Calculated properties

[B3LYP-D4/C-PCM with no outer waters] [Co(C₆H₄O₂)(OH)(H₂O)]⁻ in aqueous solution, distorted tetrahedral, quartet, ligand bound by 2 phenolic O; ligand, in any protonation state: catecholate: bond length from Co to the ligand's phenolic O = 1.983 Å, bond distance between cobalt and the hydroxyl oxygen = 1.909 angstrom, Co–OH2 bond length = 2.115 angstrom